Calculated properties

mBEEF gives the (11-20) surface of CdZn4S2Se3 (R3m) (7.9 Å film) an electron affinity (EA) of 3.8 eV.
HSE06 predicts that the point defect Cu_Si in chalcopyrite magnesium silicon arsenide (I-42d) (1 in 10) has a substitutional energy of 3.0 eV.
HSE12s gives the (11-20) face of NaLi4NBr2 (R-3m) (7.6 Å film) a theoretical Eg^dir of 2.180 eV.
PBEsol predicts that Zn substituting for Ge in V6GeSb (Pm-3) (1 in 4) has a mean density of states in a window of roughly ±0.4 eV centred on EF of 1.223 states/eV per atom.
PBEsol+D3(BJ) gives Ag substituting for Hg in MgHg3Te4 (P-43m) (1 in 12) (remark: doubtful: it includes the strain energy of another functional's geometry) a substitutional energy of 0.8 eV.
r2SCAN predicts that the (100) face of ScAu8Ag2 (C2/m) (21.4 Å film) has a surface formation energy of 1.1 J/m2.
r2SCAN gives the (110) face of Fe5PtPdNi3 (P4mm) (3.7 Å film) a magnetic moment per atom of 1.9 μB/atom.
TASK predicts that Hf2TiS3Se3 (R3) has a photon energy at which the absorption coefficient reaches 10 μm⁻¹ of 1.587 eV, a reflectivity at 589 nm of 35.39 %, a refractive index at a wavelength of 589 nm of 3.691, an extinction coefficient at 589 nm of 0.919, a refractive index at a wavelength of 193 nm of 2.006 and an extinction coefficient at 193 nm of 1.430.
SOGGA11 predicts that the neutral point defect Nb_V in NbV2Ga2 (P4/mbm) (30-atom cell) has a mean density of states in a window of roughly ±0.4 eV centred on EF of 0.603 states/eV per atom.
HSE06 gives the (11-20) face of CaTlSbCl6 (P312) (14.0 Å film) a theoretical band-gap energy of 4.0 eV.
HSE03 gives MgCrO4 (magnesium chromate) (C2/m) a theoretical largest gap near EF of 3.669 eV and a theoretical ε(lowest unoccupied) − ε(highest occupied) of 3.669 eV.
PBEsol gives the neutral point defect Mn_i in K3MnH5 (I4/mcm) (36-atom cell) (remark: not the ground state) a total magnetization of the cell of 21 Bohr magnetons and a max. atomic spin moment ms of 3.392 Bohr magnetons.